DFT results

saddle point for the gas-phase NbF₅ + N₂H₄ → Nb(NH₂NH)F₄ + HF protonolysis reaction, reaction path with spin multiplicity 1
functional: ωB97X-D3(BJ)
forming H–F bond length: 1.03 Å
Mayer bond index for the forming H-F bond: 0.72

dissociation of adsorbed cyclo[CH(SiH₃)CHCHCHCH] into adsorbed Cp and adsorbed SiH₃ on Si-terminated C54-TiSi₂(111)
functional: rev-vdW-DF2
remark: this method missed its lab check
activation energy from the adsorbed reactant: 0.38 eV
apparent activation barrier, referenced to the gas-phase reactant: -0.27 eV

Rh single atom on freestanding graphene with a one-hexagon pore whose 6 edge atoms are singly passivated by F, at the relaxed adatom position
functional: r2SCAN+rVV10
Bader charge of Rh: 0.36 e
atomic moment of rhodium by Hirshfeld analysis: 0.88 μB
total magnetization: 1 μB
shortest Rh–C interatomic distance: 1.99 Å

N on O's site in amorphous In-Ga-Zn oxide (In:Ga:Zn = 5:1:6), at an O site originally bonded to Ga at 1.84 Å, In at 2.06 Å, In at 2.16 Å, Fermi level at the conduction band minimum, against ½N2 and ½O2
functional: DFT-HSE06
remark: a learned potential made the glass; not checked against measurements, and a related check on crystals missed; one site in one model
charged-state formation energy (q = +1): 5.75 eV
charged-state formation energy (q = -1): 3.95 eV

amorphous InGaZnO4 (cooled at 3 K/ps), O atom (neighbours Zn at 1.98 Å (which has 4 O), In at 2.08 Å (5 O), In at 2.13 Å (5 O), In at 2.54 Å (4 O); 3.09 Å from the defect) at an O vacancy (charge 0; the missing O was bonded to 3 In; nearest metals In at 1.9 Å, In at 2.0 Å, In at 2.1 Å, Zn at 2.9 Å and Ga at 3.4 Å)
functional: HSE06 ΔSCF on r2SCAN geometries
remark: not checked against measurements; a learned potential made the glass
oxygen 1s core-level binding energy minus its mean value in the film without defects: -0.45 eV

bare W(110), C atom (in C3H9Si; bonded to 3 H and Si, and to W of the surface; one of 2 alike) of reacted SiHMe3 (split into C3H9Si (on W) and H (on W)), coverage 0.88 per nm²
functional: r2SCAN ΔSCF on r2SCAN+rVV10 geometries
remark: its lab check passed, but had no case like this; other products may be lower
C 1s XPS peak position on a Fermi-referenced binding-energy scale calibrated with one measured line: 283.86 eV

amorphous Si3N4 with 4.3 NH2 and 4.3 NH per nm², tetrakis(dimethylamido)hafnium adsorbed on a full inhibitor layer of acetylacetone (enol) (bound by Hacac + NH2* → C5H7O2* + NH3; 3.4 per nm²), less one molecule per cell,, 1.16 nm² cell, gas at 10 Pa
functional: transition-state theory on optB88-vdW//r2SCAN+rVV10
remark: not checked against measurements; one patch of a glass that a learned potential made; the slab has a lower form; with estimated vibrations
log10 of the equilibrium fractional coverage by the intact molecule at 250 °C, ignoring reactions: -8.3

AlCl₃ on OH/H-terminated GaN(10-10), one OH per top Ga and one H per top N, associative (non-dissociative) adsorption at 1.01 nm⁻²
functional: r2SCAN+rVV10
remark: not checked against measurements; at best metastable, as a reacted form is lower in r2SCAN+rVV10
E(adsorbate/surface) − E(surface) − ½E(Al₂Cl₆): -1.71 eV

B-doped wurtzite Al₀.₇₅Sc₀.₂₅N with B on 8.33% of cation sites, (0001) film, in-plane biaxial strain 0%, a single quasi-random Al₃₂Sc₁₂B₄N₄₈ configuration
functional: r2SCAN+rVV10
cell volume normalised by the number of cation sites: 22.06 Å3
ratio of the c to the a lattice parameter: 1.546
mean internal coordinate u: 0.3853
σin-plane, mean (+ tensile, − compressive): 0.0 GPa

initially bare Cu(111), after adsorbing 6.1 O per nm², removal of one surface atom as CuO(g), 0.66 nm² cell
functional: rev-vdW-DF2//r2SCAN+rVV10
remark: not checked against measurements; an upper bound
E_removal (easiest site found, any ligands from the surface): 5.21 eV

O interstitial near the amorphous HfO₂/amorphous In₃GaZn₂O₈ interface, 2.8 Å from interface 1 in a-HfO₂, coordinated by 3 Hf and 1 O in the +2 charge state and by 3 Hf in the -2 charge state
functional: DFT-HSE06
remark: one site in one model; includes a wider rearrangement of the stack; the defect moves or rebonds away from this site; this method missed its lab check
spacing of the (q/q−1) and (q+1/q) charge transition levels, U_eff = ε(q/q−1) − ε(q+1/q), at q = -1: -0.47 eV

NH₃-facilitated water attack on cluster-modeled MoO₃ (MoO₂(OH)-OMoO₂OH) with Mo-O bond rupture in an aqueous medium, 1 M etchant, +3 explicit H2O, hydrolytic cleavage
functional: ωB97M-V/C-PCM//B3LYP-D4
remark: this method missed its lab check; includes the metal's uptake of water; the metal may hold too few waters; forms with a further bridge, which can be much lower, were left out
G(reactant complex) − G(separated reactants) at 25 °C: -63.1 kJ/mol
Gibbs energy of the transition state relative to the separated reactants (Mo-O breaks and H transfer, 25 °C): -34.0 kJ/mol
Gibbs energy ΔG of the post-reactive complex relative to the reactants at infinite separation (25 °C): -36.0 kJ/mol

H-saturated Si(100)-2×1 (two H per dimer, one on each Si), band of the N-C stretch of CH2 bonded to C and N (mixed with the rock of CH3 bonded to C; C-C stretch of CH3 bonded to C; the lower in wavenumber of 2 such; one mode per cell) at the reacting site after the step Si-H* + Hf(NEtMe)4 → Si-Hf(NEtMe)3* + HNEtMe, computational cell 1.2 nm² in area
functional: r2SCAN+rVV10
remark: the product may have lower forms
avg. bond length (stretching bonds): 1.456 Å
longitudinal interatomic force constant (Cartesian IFC) of the bond: 18.4 eV/Å²
weight of the assigned motion in the band: 24 %

decomposition of adsorbed CCHCHCHCO to adsorbed CHCHCHC and adsorbed CO on the Rh(211) surface
functional: RPBE//rev-vdW-DF2
remark: not checked against measurements
surface reaction energy ΔE, each adsorbate in its own cell: -0.84 eV

hydroxylated (101) face of α-cristobalite SiO₂ with 4.9 OH nm⁻² present as single silanols, band of the O-H stretch of hydrogen-bonded OH bonded to Si (one mode per cell) at the reacting site after the step O-HfCl3* + H2O → O-HfCl2(OH)* + HCl (earlier: HfCl4 binds at O-H and loses Cl as HCl), computational cell 1.6 nm² in area
functional: rev-vdW-DF2
remark: not checked against measurements; the product may have lower forms
infrared band strength per cell for out-of-plane polarisation: 260 km/mol

porous organosilicate glass (SiCOH) with two methyl groups to three Si (modelled as Si27C18O45H54), reaction Si-CH3 + NH3 → Si-NH2 + CH4 of one molecule with one Si-CH3 bond, at one 1.84 Å bond picked for a low transition state and for a low product, with the attacked Si bonded to 3 O and 1 C, and the leaving C to 3 H and 1 Si at angles of 111°, 111° and 111° to the bond
functional: transition-state theory on r2SCAN+rVV10
remark: not checked against measurements; the glass is a bond-switching model; no tunnelling or back reaction
log10 of the frequency factor in s⁻¹ at 25 °C, zero-point term included: 12.4
decadic logarithm of the rate coefficient in s⁻¹ for a molecule in the site neighbouring the bond at 400 °C: -6.0
log10 of the number of reactions per bond per second at 400 °C when equilibrated with the gas at 1 bar: -8.9
log10 of the frequency factor in s⁻¹ at 400 °C, zero-point term included: 11.3
decadic logarithm of the rate coefficient in s⁻¹ for a molecule in the site neighbouring the bond at 900 °C: 1.0
log10 of the number of reactions per bond per second at 900 °C when equilibrated with the gas at 1 bar: -2.6